{"formula": "amorphous InGaZnO4 with 6.9 OH/nm²", "case": "reaction O-H* + O-GaEt2* → (O)2GaEt* + C2H6 (later ligand exchange; following O-H* + GaEt3 → O-GaEt2* + C2H6; the grafted Ga is bonded to two O of the surface), 1.16 nm² cell", "xc": "r2SCAN+rVV10", "remark": "not checked against measurements; one patch of a glass that a learned potential made", "ΔE to the non-interacting products (reaction energy) [eV]": 0.01, "energy of reaction to the adsorbed products (desorption not included) [eV]": 0.88}
{"formula": "monoclinic zirconia", "case": "S incorporated on the O sublattice, charge +3, spin 1/2, on the O site with 3 Zr at a mean 2.09 Å, about C1 symmetry", "xc": "PBEsol on HSE06 geometries", "remark": "this charge is never the stable one", "total spin population on the O atoms [electrons]": 0.47, "total spin population on the S atoms [electrons]": 0.47, "total spin population on the Zr atoms [electrons]": 0.06}
{"formula": "scission of Si3H8* into SiH3SiH2* and SiH3* on Si-terminated WSi2 (112) in its tetragonal form, precovered with 4.8 CH3 per nm²", "case": "1.24 nm² cell", "xc": "RPBE//rev-vdW-DF2", "remark": "the barrier may be too high, as the path starts above the reactants' lowest state; the layer rearranges into a higher form than its reference, and a lower one may exist; DFT didn't follow the whole path", "transition-state energy referenced to the vapour-phase reactant [eV]": 2.91, "difference in gas-referenced transition-state energy between the covered and clean surfaces (covered − clean) [eV]": 1.90}
{"formula": "an O vacancy with added 2 F near the interface of amorphous La2O3 on amorphous SiO2", "case": "1.8 Å into the amorphous La2O3 from interface 1", "xc": "HISS", "remark": "one site in one model; a metastable level in HSE06; includes a wider rearrangement of the stack; involves a charge at which the stack's own anions bond to each other; the same calculation in HSE06 missed its lab check", "+2/+1 trap level above the valence band edge of amorphous La2O3 [eV]": 2.47}
{"formula": "amorphous InGaZnO_x (In/Ga/Zn molar ratio 1/3/6)", "case": "Zn atom (bonded to 4 O; 3.33 Å from the defect) at an O vacancy holding two H (charge 0; as two H on metals; the missing O was bonded to 1 Ga and 3 Zn; nearest metals Ga at 1.6 Å, Zn at 2.1 Å, Zn at 2.2 Å, Zn at 2.7 Å and Zn at 3.4 Å)", "xc": "DFT (r2SCAN)", "remark": "not checked against measurements; a learned potential made the glass; with the core hole its sign may differ", "Zn 1s BE shift (initial state only) vs. mean Zn BE of the defect-free film [eV]": -0.30, "Zn 1s BE shift (initial state only, same atom, defective minus pristine) [eV]": -0.07}
{"formula": "gallium phosphide", "case": "interstitial H atom, net spin 0 μB at charge +1 and 1 μB at charge 0, in a metastable form at charge +1", "xc": "DD-r2SCAN + one-dimensional multiphonon theory with HSE06 coupling", "remark": "one charge is never the lowest (negative U); other routes probably dominate; such values missed their lab check badly, and real capture can be far faster", "σ_p(T = 300 K) for direct multiphonon capture of a hole at a defect of charge 0 [cm²]": 3.1e-22}
{"formula": "HZO", "sg": "Pc", "case": "oxygen–zirconium divacancy, on the O site with 2 Hf + 2 Zr neighbours at a mean 2.19 Å, net spin 0 μB at charge +2 and 1 μB at charge +1, in a metastable form at charge +1", "xc": "hybrid DFT (HSE06)", "remark": "a lower electronic state was found; one vibration describes it poorly; such values missed their lab check", "electron–phonon coupling strength (Huang–Rhys factor) in charge state +2, from the geometry of charge state +1": 31, "1D effective phonon energy ħΩ, charge +2, +2/+1 CCD [meV]": 80, "1D effective phonon energy ħΩ, charge +1, +2/+1 CCD [meV]": 32}
{"formula": "elementary step N2O* → NO* + N* on the Ru(0001) surface precovered by 3.1 Me-amd nm⁻²", "case": "1.59 nm² cell, Me-amd: N,N'-dimethylacetamidinate", "xc": "harmonic transition-state theory on optB88-vdW//rev-vdW-DF2", "remark": "the same calculation in rev-vdW-DF2 missed its lab check on clean surfaces' barriers; the layer rearranges into a higher form than its reference, and a lower one may exist", "log10(k_rev/s⁻¹) at 300 °C, per site at unit coverages": -7.7}
{"formula": "molybdenum monocarbide", "sg": "P-6m2", "case": "diffusion of interstitial Ag", "xc": "DFT (r2SCAN)", "remark": "not checked against measurements", "activation energy for migration within the (001) plane [eV]": 1.90, "activation energy for migration in three dimensions [eV]": 3.14, "highest saddle-point energy along the Ag diffusion path relative to bulk Ag [eV]": 13.51, "relative energy of the true interstitial configuration, referenced to the most stable configuration with the atom on a host site [eV]": 1.19, "direct interstitial hopping barrier (no intermediate substitutional configuration) [eV]": 3.24}
{"formula": "product complex (PC) for the ligand exchange In(CH3)2F(g) + Al(CH3)3(g) → In(CH3)3(g) + Al(CH3)2F(g)", "case": "singlet", "xc": "ωB97X-D3(BJ)", "Al-F bond distance (bond that forms during the reaction) [Å]": 1.78, "Al-F Mayer bond order (bond formed by the reaction)": 0.70}
{"formula": "Mo(110), with half a layer of O in threefold hollows (2×1)", "case": "band of the symmetric Mo-N stretch of NH bonded to two Mo and N (mixed with the skeletal bend at NH bonded to two Mo and N; one mode per cell) at the reacting site after the step N2H4 → NHNH2* + H* (N2H4 dissociates at a bond to H), 1.1 nm² cell", "xc": "rev-vdW-DF2", "remark": "not checked against measurements; the product may have lower forms", "IR intensity per cell with the field normal to the surface [km/mol]": 0.8}
{"formula": "α-cristobalite SiO2(101) with 4.9 single silanols per nm², after adding 2.5 HCl per nm²", "case": "one impact of a neutral 25 eV Ar atom, incident along the normal, on a line that passes 1.64 Å from O 0.3 Å below the top and 1.97 Å from H at the top, slab at 0 K, depths below the host's highest atom, negative above it", "xc": "r2SCAN molecular dynamics", "remark": "the total energy wasn't well conserved; one trajectory, not a mean", "projectile kinetic energy E_k at time 1.2 fs [eV]": 25.01, "projectile kinetic energy E_k at time 7.1 fs [eV]": 24.98, "projectile kinetic energy E_k at time 13 fs [eV]": 24.92, "projectile kinetic energy E_k at time 18.9 fs [eV]": 24.82, "projectile kinetic energy E_k at time 24.9 fs [eV]": 24.33, "projectile kinetic energy E_k at time 30.8 fs [eV]": 22.62}
{"formula": "Al(CH3)2* + RuF5* -> Al(CH3)2F* + RuF4* on Al/Ru-terminated RuAl (110)", "xc": "RPBE//rev-vdW-DF2", "activation energy E_a (reference: reactants adsorbed separately) [eV]": 0.28}
{"formula": "•Al≡N3 dangling bond with the Al replaced by Ge, near the interface of Si3N4 on polar-face Al0.25Ga0.75N", "case": "0.7 Å into the Al0.25Ga0.75N from interface 1, the metal face, (0001), of Al0.25Ga0.75N against Si3N4", "xc": "TASK", "remark": "one site in one model; the same calculation in HSE06 missed its lab check", "thermodynamic charge transition level ε(+1/0) referenced to the Al0.25Ga0.75N valence band maximum [eV]": 1.19}
{"formula": "Ta2AlC", "sg": "P63/mmc", "case": "vacancy-assisted Li migration, on Al's site, paired with a vacancy of Al", "xc": "optB86b-vdW on r2SCAN geometries", "remark": "the same calculation in r2SCAN missed its lab check", "extrinsic diffusion activation energy (fixed vacancy concentration) [eV]": 0.96}
{"formula": "SiO2 on the polar faces of 4H-SiC (model 4)", "case": "added N atom (bonded to 2 H at 1.01 Å and 1 C at 1.43 Å; 0.6 Å into the amorphous SiO2 from the interface at the Si face (0001) of 4H-SiC) at a regular C-C bond with added NH (charge 0; 0.1 Å into the 4H-SiC from the interface at the Si face (0001) of 4H-SiC) in a stack", "xc": "r2SCAN ΔSCF on HSE06 geometries", "remark": "atoms' shifts narrowly missed their lab check; one small model of the interface; a bond of the stack has broken; the named bond stays whole, and another breaks", "N 1s CEBE (zero at E_V of 4H-SiC, scale calibrated to one measured line) [eV]": 397.14}
{"formula": "reaction Rh(cod)(Cp)* → Rh(Cp)* + cod* on Rh(211) precovered with 1.1 (Cp) per nm²", "case": "1.78 nm² cell, cod: 1,5-cyclooctadiene", "xc": "RPBE//rev-vdW-DF2", "remark": "DFT didn't follow the whole path; the clean surface's value is doubtful", "difference in gas-referenced transition-state energy between the covered and clean surfaces (covered − clean) [eV]": 1.11}
{"formula": "gas-phase dissociative electron attachment e⁻ + SnCl3(SMe) → SnCl3⁻ + SMe", "xc": "CCSD(T)//ωB97X-D3(BJ)", "remark": "not checked against measurements", "thermochemical onset at 0 K [eV]": -1.32}
{"formula": "amorphous HfO2 on amorphous InGa3Zn2O8", "case": "Hf atom (bonded to 6 O at 2.04 to 2.24 Å; 3.4 Å from the defect's centre; at the interface) at an O vacancy with added N (charge +3; spin moment 2 μB; 0.1 Å into the amorphous HfO2 from the interface) in a stack", "xc": "HSE06 ΔSCF", "remark": "atoms' shifts narrowly missed their lab check; one small model of the interface; the mean of any spin-split line; includes a wider rearrangement of the stack; atoms move off their sites; the frozen core made Hf's shifts 21% too large in test molecules", "Hf 4f core-level shift relative to the same atom in the defect-free structure [eV]": 0.83}
{"formula": "cubic boron arsenide", "sg": "F-43m", "case": "diffusion of interstitial Be, path: the lowest for long-range travel, charge +2", "xc": "DFT (r2SCAN)", "remark": "not checked against measurements", "E_mig [eV]": 1.22, "ΔV_m (> 0 if the migration barrier rises under compression) [Å³]": 2.7, "strain derivative of the migration barrier for biaxial strain in the (001) plane (tensile positive) [meV/%]": -36, "smallest signed change in migration barrier per unit tensile strain over all orientations, uniaxial stress along [110] [meV/%]": -27, "max. dE_m/dε over orientations (uniaxial stress ∥ [110], tensile ε > 0) [meV/%]": -9}
{"formula": "In substituted at the W position in non-crystalline WSi2", "case": "mean over sites", "xc": "PBEsol on r2SCAN geometries", "remark": "not checked against measurements; a learned potential made the glass", "ΔE_sub, reference: bulk In, bulk W [eV]": 2.39}
{"formula": "CHN(CH)CH2CHN* dissociation to CHN(CH)CHCHN* + H* on the CoSi2(110) surface exposing both Co and Si", "xc": "optB88-vdW//rev-vdW-DF2", "remark": "not checked against measurements", "reaction energy for separately adsorbed reactants and products [eV]": 0.06}
{"formula": "a bilayer of PtSSe (Se-Pt-S from the bottom) on ZrS2 in AbC AbC stacking", "case": "sites lettered from the bottom, anions in capitals, strained to a common lattice", "xc": "optB86b-vdW", "remark": "not checked against measurements", "out-of-plane potential difference (top minus bottom, in vacuum) [mV]": -635.1, "rigid-layer shear mode frequency [1/cm]": 21.0, "layer-breathing mode (LBM) frequency for rigid layers [1/cm]": 34.3}
{"formula": "silicon", "case": "pair made of substitutional S and an interstitial H atom, in its lowest form at each charge", "xc": "DD-r2SCAN", "defect relaxation volume for q = 0 [Å³]": 4.4, "slope of the defect formation energy versus biaxial strain in the (001) plane (tensile positive) for charge state 0 [meV/%]": -35, "rate of change of the formation energy with uniaxial-stress tensile strain along [110], q = 0, lowest value over orientations [meV/%]": -22, "maximum ∂E_form/∂ε over orientations, uniaxial tension along [110] with lateral relaxation, charge state 0 [meV/%]": -10}
{"formula": "the aqueous cleavage of the Cd-Te bond of Cd(OH)(H2O)2-TeH (a cluster model of CdTe) by OH⁻", "case": "3 further explicit waters, etchant at 1 mol/L, hydrolysis", "xc": "PBE0-D3(BJ)/SMD//B3LYP-D4", "remark": "this method missed its lab check; the metal has fewer neighbors than in many solids, so may react far more easily than its film; the metal may hold too few waters; ωB97M-V's barriers on metals are below measured ones", "Δ‡G at 25 °C (greatest increase from the reactants or any preceding local minimum) [kJ mol⁻¹]": 58.4, "log10(k_Eyring/s⁻¹) per bond at 25 °C with 1 mol/L etchant": 2.6}
{"formula": "bare TiN (100) substrate", "case": "O atom (bonded to C and Si, and to Ti of the surface; O-C 1.42 Å, O-Si 1.78 Å, O-surface Ti 2.10 Å; one of 2 alike) of intact adsorbed Si(OEt)4, coverage 0.86 per nm²", "xc": "r2SCAN+rVV10", "height z (z = 0 at the top heavy atom of the adsorbate-free surface) [Å]": 2.0}
{"formula": "beta-gallium oxide", "case": "pair made of Be incorporated on the Ga sublattice and an O vacancy defect, on the Ga site with 4 O neighbours at a mean 1.84 Å and the O site with 3 Ga neighbours at a mean 1.91 Å, net spin 1 μB at charge 0 and 0 μB at charge -1, in a metastable form at charge -1", "xc": "DD-r2SCAN", "remark": "one charge is never the lowest (negative U); from an extrapolated curve; such barriers missed their lab check, and real ones can be far lower", "classical electron trapping barrier from configuration-coordinate potential energy curves, defect charge 0 before capture [eV]": 0.06, "ΔE_b for e⁻ capture (Marcus), initial charge state 0 [eV]": 0.09}
{"formula": "the second transition state in the aqueous cleavage of the Sn-O bond of Sn(OH)3-OSn(OH)3 (a cluster model of SnO2) by H3PO4", "case": "6 further explicit waters, etchant at 1 mol/L, a path on which the metal first binds the new group; at this point: Sn-O forms and Sn-O breaks", "xc": "ωB97M-V/SMD//B3LYP-D4", "WBI(Sn–O_leaving)": 0.07, "IAO partial charge of the central Sn [e]": 1.94, "charge of the departing O atom in the intrinsic atomic orbital basis [e]": -0.93, "Wiberg index of the developing Sn···O bond": 0.25}
{"formula": "m-hafnium oxide", "case": "pair made of W incorporated on the Hf sublattice and an O vacancy defect, charge -1, spin 3/2, on the O site with 3 Hf at a mean 2.08 Å, about C1 symmetry, nucleus: O with 1 W at 2.13 Å and 3 Hf at 2.13 to 2.21 Å, 2.13 Å from the atom with the most spin", "xc": "PBEsol on HSE06 geometries", "isotropic ¹⁷O HFCC [MHz]": -1.17, "anisotropic part b of the ¹⁷O hyperfine interaction (A∥ = a_iso + 2b) [MHz]": 2.60, "¹⁷O quadrupole coupling constant [MHz]": -1.65, "N↑ − N↓ in the atom's Voronoi cell [electrons]": 0.146}
{"formula": "Re", "sg": "P63/mmc", "case": "free-standing 0.48 nm diameter [10-10] nanowire, 6 atoms per repeat", "xc": "RPBE on rescaled r2SCAN geometries", "remark": "not checked against measurements", "E − E_bulk per atom at 0 K [eV/atom]": 2.372, "excess energy per unit nominal surface area at 0 K [J m⁻²]": 3.08}
{"formula": "diamond (space group Fd-3m) doped with 0.781 at.% substitutional tellurium on carbon sites (1.4×10²¹ atoms/cm³)", "case": "periodic array of neutral dopants, at the undoped r2SCAN lattice, site symmetry 3m, no spin-orbit coupling", "xc": "TASK on r2SCAN geometries", "remark": "not checked against measurements; another form is close in energy, and other methods may prefer it; the conduction band edge is ill-defined", "energy of the lowest split conduction-band-edge level in the doped crystal relative to the undoped edge [eV]": -0.717, "spectral weight of the lowest level formed by splitting of the conduction band edge E_c [%]": 24, "E(2nd-lowest split CBM level, doped) − E_CBM(undoped) [eV]": -0.078, "unfolding weight of the second CBM sublevel in order of increasing energy [%]": 50, "energy shift upon doping of the third-lowest level of the split conduction band minimum [eV]": 0.197, "SW of the third-lowest conduction-band-edge sublevel [%]": 20}
{"formula": "alpha-quartz germanium dioxide", "case": "Cd incorporated on the Ge sublattice", "xc": "hybrid DFT (HSE06)", "remark": "not converged with the cell's size; the carriers may be the host's own; a charge may not be stable; the host's gap may be too narrow", "charge-state transition level (+4/+3) referenced to the VBM [eV]": 0.62, "charge-state transition level (+4/+3) under the CBM [eV]": 4.96}